Computed values

According to DFT-r2SCAN, Al₅As₂PSe₃ (space group Pmm2) has a mean Bader basin volume (Al) of 6.7 Å³, a mean Bader basin volume (As) of 37.8 Å³, a mean Bader basin volume (P) of 35.7 Å³ and a mean Bader basin volume (Se) of 38.2 Å³.

At the DFT-r2SCAN level, RuCoBaP₂ (space group I-4m2) shows a mean Bader basin volume (Ba) of 25.3 Å³, a mean Bader basin volume (Co) of 12.1 Å³, a mean Bader basin volume (Ru) of 16.7 Å³ and a mean Bader basin volume (P) of 20.1 Å³.